{"compound": "orthorhombic IrSn3(100)", "space_group": "Cmce", "method": "r2SCAN", "work function [eV]": 4.72}
{"compound": "cubic niobium monoselenide", "space_group": "P-43m", "method": "r2SCAN", "bulk modulus [GPa]": 82}
{"compound": "tetragonal Cd14Se16Ti", "space_group": "P-421m", "method": "HSE06", "theoretical band gap [eV]": 1.65}
{"compound": "LiMg2Cu3", "space_group": "P63/mmc", "system": "face: (0 0 1)", "method": "a learned potential, on slabs that it relaxed and DFT didn't", "mean surface energy of the equilibrium shape, from slabs that a learned potential relaxed and DFT didn't [J/m²]": 1.18, "share of the equilibrium shape on its main form of face, from slabs that a learned potential relaxed and DFT didn't [%]": 20, "flatness of the equilibrium shape, from slabs that a learned potential relaxed and DFT didn't": 1.01, "elongation of the equilibrium shape, from slabs that a learned potential relaxed and DFT didn't": 1, "sphericity of the equilibrium shape, from slabs that a learned potential relaxed and DFT didn't": 0.98, "share of the equilibrium shape on {001}, from slabs that a learned potential relaxed and DFT didn't [%]": 7}
{"compound": "monoclinic KN2V", "space_group": "C2/c", "method": "r2SCAN+rVV10", "bulk modulus [GPa]": 47}
{"compound": "triclinic sodium tetratungstate", "space_group": "P-1", "method": "r2SCAN", "density [g/cm³]": 6.27, "energy above competing phases [meV/atom]": -6, "cohesive energy [eV/atom]": 6.07}
{"compound": "tetragonal LuMo3(001)", "space_group": "P4/nmm", "method": "r2SCAN", "work function [eV]": 3.02}
{"compound": "AlPaBr4Cl4", "space_group": "I-4", "method": "r2SCAN", "formation energy [eV/atom]": -1.72}
{"compound": "Na2ZrO3", "space_group": "Fddd", "method": "HSE06", "theoretical least direct gap [eV]": 6.10, "theoretical band gap with spin-orbit coupling [eV]": 6.10}
{"compound": "orthorhombic GaK2O5Rb", "space_group": "Cmc21", "method": "r2SCAN", "volume [Å³/atom]": 17.1}
{"compound": "hexagonal C4PtSr", "space_group": "P6/mmm", "method": "r2SCAN", "theoretical band gap [eV]": 0.00}
{"compound": "cubic AlCaCuLi(331)", "space_group": "F-43m", "method": "PBEsol", "surface energy [J/m2]": 0.75}
{"compound": "MnF2", "space_group": "Pbcn", "system": "ion: F, by: vacancy, directions: 1", "method": "a learned potential (on structures that it relaxed and DFT didn't)", "migration barrier for F by vacancies along the easiest path, by a learned potential [eV]": 0.42}
{"compound": "monoclinic Li6NaO20RbSi8(001)", "space_group": "C2/m", "method": "r2SCAN+rVV10", "semilocal ionisation energy [eV]": 5.25, "semilocal electron affinity [eV]": 0.51}
{"compound": "La5Nd3O12", "space_group": "I213", "method": "HSE06", "volume [Å³/atom]": 17.8}
{"compound": "B2 strontium oxide", "method": "r2SCAN+rVV10", "magnetic moment [μB/atom]": 0.00}
{"compound": "CsBiTe2", "space_group": "P63/mmc", "system": "(20-23) surface", "method": "r2SCAN+rVV10", "surface energy [J/m2]": 0.36}
{"compound": "NbMo2Au2", "space_group": "I4/mmm", "system": "(001) surface", "method": "r2SCAN+rVV10", "work function [eV]": 4.92}
{"compound": "orthorhombic C2Sc3(103)", "space_group": "Fddd", "method": "PBEsol", "surface energy [J/m2]": 1.27}
{"compound": "rhombohedral Ba7Hf8KN16", "space_group": "R-3m", "method": "r2SCAN", "density [g/cm³]": 8.90, "energy above competing phases [meV/atom]": 206, "cohesive energy [eV/atom]": 5.79, "states at Fermi level [per eV per atom]": 0.32}
{"compound": "tetragonal cobalt(II) telluride(001)", "space_group": "P4/nmm", "method": "r2SCAN+rVV10", "surface energy [J/m2]": 0.26}
{"compound": "rhombohedral MgNiO3(0001)", "space_group": "R-3", "method": "r2SCAN+rVV10", "semilocal ionisation energy [eV]": 8.17, "semilocal electron affinity [eV]": 6.54}
{"compound": "orthorhombic barium ozonide", "space_group": "Ccce", "method": "r2SCAN+rVV10", "density [g/cm³]": 3.87, "energy above competing phases [meV/atom]": 186, "cohesive energy [eV/atom]": 3.54}
{"compound": "cubic Ba6In4Mg19", "space_group": "F-43m", "method": "BEEF-vdW", "volume [Å³/atom]": 30.1}